Task: estimate the DFT-r2SCAN result for TiNiGe (space group P6̄2m) ((101̄0)-plane biaxial strain: -1.6%).
Answer: density of states within about 0.2 eV of the Fermi level 0.556 states/eV per atom, energy relative to the unstrained cell 6.365 meV/atom and mean in-plane stress, positive in tension -4.700 GPa

Q: What does vdW-DF2 give for HfNb4 (space group C2/m) (on the lattice of TiNb4)?
A: The density of states within about 0.2 eV of the Fermi level is 1.455 states/eV per atom.

Task: estimate the DFT-r2SCAN result for Sc₃PtZn₂ (space group P3̄m1).
Answer: density of states within about 0.2 eV of the Fermi level 0.598 states/eV per atom

Q: What does DFT-PBEsol give for Mg2Sc2Pt3 (space group R-3m) (+3% biaxial strain in the (0001) plane)?
A: The density of states within about 0.2 eV of the Fermi level is 0.565 states/eV per atom, the energy relative to the unstrained cell is 20.31 meV/atom and the mean in-plane stress, positive in tension is 5.821 GPa.

Task: estimate the DFT-r2SCAN result for SrIrCo (space group Imma).
Answer: density of states within about 0.2 eV of the Fermi level 0.625 states/eV per atom, spin polarisation near the Fermi level -17.25 %, shear modulus (Hill average) 35.63 GPa, Young's modulus (Hill average) 95.72 GPa, largest spin moment on one atom 1.878 μB and Poisson's ratio (Hill average) 0.343

Q: What does HSEsol give for Pt₃Si (space group C2/m) ((001)-plane biaxial strain: -0.75%)?
A: The density of states within about 0.2 eV of the Fermi level is 0.139 states/eV per atom.

Task: estimate the DFT-HSE06 result for TiRu₄In (space group F4̄3m).
Answer: density of states within about 0.2 eV of the Fermi level 0.656 states/eV per atom

Q: What does DFT-PBEsol give for LaCr2Si2 (space group I4/mmm) (+1.6% uniaxial strain along [110], other dimensions held)?
A: The density of states within about 0.2 eV of the Fermi level is 0.536 states/eV per atom, the largest spin moment on one atom is 2.296 μB, the energy relative to the unstrained cell is 2.574 meV/atom and the uniaxial stress, positive in tension is 2.973 GPa.

Q: What does N12 give for NaTaF₃ (space group Imma) (fixed NaVF₃ cell) (remark: doubtful: a missing or small moment may come from starting with too little spin, or none)?
A: The density of states within about 0.2 eV of the Fermi level is 1.103 states/eV per atom.

Task: estimate the r2SCAN+SOC result for ReTiSe₄ (space group Cmmm).
Answer: density of states within about 0.2 eV of the Fermi level 0.788 states/eV per atom

Task: estimate the DFT-HSE06 result for Hf2Zr2C3O (space group R-3m).
Answer: density of states within about 0.2 eV of the Fermi level 0.238 states/eV per atom

Q: What does DFT-HSE06 give for CrB-type MnB (+1.6% (010) biaxial strain, out-of-plane dimension fixed)?
A: The density of states within about 0.2 eV of the Fermi level is 0.259 states/eV per atom, the spin polarisation near the Fermi level is -6.25 % and the largest spin moment on one atom is 2.730 μB.